tetragonal Sc₂CoIn (P4/mmm) was studied in DFT-PBEsol (remark: without LO-TO splitting), where its highest zone-center phonon equals 258 cm⁻¹.

Within DFT-PBEsol, tetragonal ordered AlTe₀.₅S₀.₅ (P4/mmm) (remark: without LO-TO splitting) is found to have a highest zone-center phonon of 296 cm⁻¹.

Within SevenNet-0 (machine-learned potential), monoclinic Co₅Cu₂ (C2/m) (remark: without LO-TO splitting) is found to have a highest zone-center phonon of 241 cm⁻¹.

orthorhombic Mo₃NP (Cmcm) was studied in DFT-r2SCAN (remark: without LO-TO splitting), where its highest zone-center phonon equals 631 cm⁻¹.

Within PET-OMat-S (machine-learned potential), tetragonal MoPt₄Ni₄ (I4/mmm) (remark: without LO-TO splitting) is found to have a highest zone-center phonon of 205 cm⁻¹.

tetragonal La₃CuN₃ (P4/mmm) was studied in DFT-HSE06 (remark: without LO-TO splitting), where its highest zone-center phonon equals 598 cm⁻¹.

tetragonal Pb₅CdSe₃S₃ (P4/mmm) was studied in SOGGA (remark: without LO-TO splitting), where its highest zone-center phonon equals 196 cm⁻¹.

Within PET-OMat-S (machine-learned potential), orthorhombic gallium niobate (Cmmm) (remark: without LO-TO splitting) is found to have a highest zone-center phonon of 771 cm⁻¹.

Na2LiBi3ZrS8 (C2/m) was studied in PET-OMat-S (machine-learned potential) (remark: without LO-TO splitting), where its highest zone-center phonon equals 290 cm⁻¹.

tetragonal CeCoNiP₂ (P4/nmm) was studied in SevenNet-l3i5 (machine-learned potential) (remark: without LO-TO splitting), where its highest zone-center phonon equals 342 cm⁻¹.

rhombohedral YPd₂Zn (R3̄m) was studied in PET-OMAD-S (machine-learned potential) (remark: without LO-TO splitting), where its highest zone-center phonon equals 200 cm⁻¹.

hexagonal Hf₄SiC₃ (P6₃/mmc) was studied in PET-OMAD-S (machine-learned potential) (remark: without LO-TO splitting), where its highest zone-center phonon equals 632 cm⁻¹.

Within r2SCAN+D3(BJ), tetragonal V₅Se₂ (I4/mmm) (remark: without LO-TO splitting) is found to have a highest zone-center phonon of 331 cm⁻¹.

NbTa2Fe3 (P4/mmm) was studied in DFT-PBEsol (remark: without LO-TO splitting), where its highest zone-center phonon equals 222 cm⁻¹.

Within SevenNet-l3i5 (machine-learned potential), orthorhombic Sc₈AsP₅Se₂ (Immm) (remark: without LO-TO splitting) is found to have a highest zone-center phonon of 298 cm⁻¹.

Within rev-vdW-DF2, monoclinic LiBiS (P2₁/m) (remark: without LO-TO splitting) is found to have a highest zone-center phonon of 359 cm⁻¹.

HfW4Si3C8 (P3m1) was studied in SevenNet-0 (machine-learned potential) (remark: without LO-TO splitting), where its highest zone-center phonon equals 831 cm⁻¹.

Ti2TaCo (Ama2) was studied in SevenNet-0 (machine-learned potential) (remark: without LO-TO splitting), where its highest zone-center phonon equals 236 cm⁻¹.

Within PET-OMat-S (machine-learned potential), NaZnBiSb (I4/mmm) (remark: without LO-TO splitting) is found to have a highest zone-center phonon of 159 cm⁻¹.

orthorhombic Li₂BaPH (Cmcm) was studied in SevenNet-0 (machine-learned potential) (remark: without LO-TO splitting), where its highest zone-center phonon equals 645 cm⁻¹.

hexagonal Sr₅Ga₅Pb (P6̄m2) was studied in PET-MAD-S 1.6 (machine-learned potential) (remark: without LO-TO splitting), where its highest zone-center phonon equals 195 cm⁻¹.

tetragonal CsKCa₂As₂ (P4mm) was studied in DFT-PBEsol (remark: without LO-TO splitting), where its highest zone-center phonon equals 221 cm⁻¹.

Within DFT-PBEsol, tetragonal AuAlS₂ (P4₂/m) (remark: doubtful: it relaxed to a cell whose proportions differ from the given one's by over 8%; without LO-TO splitting) is found to have a highest zone-center phonon of 495 cm⁻¹.

monoclinic Au₂CdPbS₃Te (Cm) was studied in DFT-r2SCAN (remark: without LO-TO splitting), where its highest zone-center phonon equals 269 cm⁻¹.